DFT results

1. Ta₆Ba₃Si₄O₂₆ in P6̄2m, No. 189: r2SCAN meta-GGA effective mass of electrons 1.20 m0
2. Y₂GeRuO₈ in C2, No. 5: r2SCAN meta-GGA effective mass of electrons 3.70 m0
3. C₇H₇AgO₃S in P2₁/c, No. 14: r2SCAN+rVV10 effective mass of electrons 1.40 m0
4. SnKS₄ in P2₁/c, No. 14: r2SCAN+rVV10 effective mass of electrons 1.90 m0
5. LiLa2HO3 in Immm: r2SCAN meta-GGA effective mass of electrons 0.76 m0
6. Cu₆OF₁₁ in P1, No. 1: r2SCAN meta-GGA effective mass of electrons 3.20 m0
7. ZnCoGeO4 in P4122: r2SCAN+U effective mass of electrons 0.30 m0
8. Ba6Bi2SbN in P21/c: r2SCAN+rVV10 effective mass of electrons 0.23 m0
9. PtSe₂F in P1̄, No. 2: r2SCAN+rVV10 effective mass of electrons 0.41 m0
10. HoPO4 in I41/amd: r2SCAN meta-GGA effective mass of electrons 1.50 m0
11. TaCu₂AgS₄ in I4̄2m, No. 121: r2SCAN meta-GGA effective mass of electrons 0.56 m0
12. NaBrF₆ in C2/m, No. 12: r2SCAN+rVV10 effective mass of electrons 4.30 m0
13. LiGaCr4Se8 in F-43m: r2SCAN meta-GGA effective mass of electrons 0.21 m0
14. DyTb₂Rb₃Te₆ in C2/m, No. 12: r2SCAN+rVV10 effective mass of electrons 0.48 m0
15. alpha-PbO2-type GeO2 in Pbcn: r2SCAN meta-GGA effective mass of electrons 0.25 m0
16. CaCrTiP₃O₁₂ in R3c, No. 161: r2SCAN+U effective mass of electrons 17.00 m0
17. VO₂ in P2₁/c, No. 14: r2SCAN+U effective mass of electrons 3.80 m0
18. C₂H₄N₁₂ in P2₁/c, No. 14: r2SCAN+rVV10 effective mass of electrons 15.00 m0
19. TiAgNa₂F₈ in Cmmm, No. 65: r2SCAN meta-GGA effective mass of electrons 26.00 m0
20. C₄H₄CdCl₂N₆ in C2/c, No. 15: r2SCAN+rVV10 effective mass of electrons 6.50 m0
21. KCd2AtO6 in R3: r2SCAN meta-GGA effective mass of electrons 0.39 m0
22. C₁₇H₁₅ClO₂S in P1̄, No. 2: r2SCAN+rVV10 effective mass of electrons 3.10 m0
23. 3R-TaSe2 in R3m: r2SCAN+rVV10 effective mass of electrons 2.00 m0
24. Zn₂(HPO₃)₂·5H₂O in P1̄, No. 2: r2SCAN meta-GGA effective mass of electrons 1.10 m0
25. PmCeO₂I₂ in P4mm, No. 99: r2SCAN+rVV10 effective mass of electrons 2.40 m0
26. RbFeCl3·2H2O in Pcca: r2SCAN+U effective mass of electrons 31.00 m0
27. Tl4Pa3NbO12 in Im-3m: r2SCAN meta-GGA effective mass of electrons 2.90 m0
28. Ba3Pd2ThO9 in P-3m1: r2SCAN meta-GGA effective mass of electrons 0.37 m0
29. LiCd₂Se₂O₇H in P2₁/c, No. 14: r2SCAN meta-GGA effective mass of electrons 1.40 m0
30. Magnéli phase Ti₅O₉: r2SCAN+U effective mass of electrons 16.00 m0
31. Cu₂ErDyO₂Se₂ in P4mm, No. 99: r2SCAN meta-GGA effective mass of electrons 0.27 m0
32. GaFeF₅ in C2/m, No. 12: r2SCAN+U effective mass of electrons 0.52 m0